DFT results

Formula & Symmetry & Case & Theory & Remark & Result \\
\hline
CoAuAgIn & I4̄m2 & at 6 GPa & SCAN & - & DOS within ~0.4 eV of EF 0.333 states/eV per atom; largest atomic spin magnetic moment 1.883 Bohr magnetons \\
Ru₄CuPt₃Al₈ & I4/mmm & - & DFT-r2SCAN & - & DOS within ~0.4 eV of EF 0.249 states/eV per atom \\
TaMo₃Se₆Te₂ & P6̄m2 & - & rev-vdW-DF2 & - & DOS within ~0.4 eV of EF 0.268 states/eV per atom \\
TaW4MoAs6 & P3m1 & - & DFT-r2SCAN & - & DOS within ~0.4 eV of EF 0.957 states/eV per atom \\
Ta₃NbW₂C₃ & P3m1 & P3m1 order with 12% unlike pairs & r²SCAN+SOC & - & DOS within ~0.4 eV of EF 0.326 states/eV per atom; E − E(P3m1 order, 0% unlike pairs) -9.155 meV per atom \\
HfRhPb & Pnma & +1.5% uniaxial strain along [100], other dimensions held & DFT-HSE06 & - & DOS within ~0.4 eV of EF 0.458 states/eV per atom \\
MgMnSe₂ & P4/mmm & at 10 GPa & DFT-PBEsol & not the ground state & DOS within ~0.4 eV of EF 0.385 states/eV per atom; spin polarisation near the Fermi level -17.86 %; largest atomic spin magnetic moment 3.878 Bohr magnetons; magnetocrystalline anisotropy energy (positive for an easy axis) -0.018 meV per atom; Ku -0.172 MJ/m³; M_orb for the most magnetic atomic species 0.023 Bohr magnetons \\
C₁₀H₄As₂S₂ & P2₁/c & - & DFT (LDA) & - & DOS within ~0.4 eV of EF 0.110 states/eV per atom \\
UCo₆Ge₆ & P6/mmm & +2.4% uniaxial strain along [11-20], other dimensions held & DFT-PBEsol & doubtful & DOS within ~0.4 eV of EF 1.033 states/eV per atom \\
ordered Sn₀.₅₆₂₅Si₀.₄₃₇₅ & P3m1 & +1.5% biaxial strain in the (0001) plane & TASK & - & DOS within ~0.4 eV of EF 0.090 states/eV per atom \\
Fe₃Cu₅ & P2/m & at 16 GPa & DFT-r2SCAN & doubtful & DOS within ~0.4 eV of EF 0.660 states/eV per atom; largest atomic spin magnetic moment 2.804 Bohr magnetons \\
Ti₃NbAlCo & Amm2 & - & DFT-PBEsol & - & DOS within ~0.4 eV of EF 1.036 states/eV per atom; spin polarisation near the Fermi level 0.69 %; largest atomic spin magnetic moment 0.706 Bohr magnetons \\